buckled-dimer Si₀.₅Ge₀.₅(100)p(2×2) surface without adsorbates, F atom (bonded to Si of the surface) of reacted NF3 (split into FN (on Ge and Si), F (on Si) and F (on Ge)), at a coverage of 0.82/nm² / r²SCAN+rVV10 (remark: one random arrangement of the alloy; other products may be lower) / F–Si(surf) bond length: 1.60 Å / z coordinate relative to the highest non-hydrogen atom of the slab without adsorbate: 0.8 Å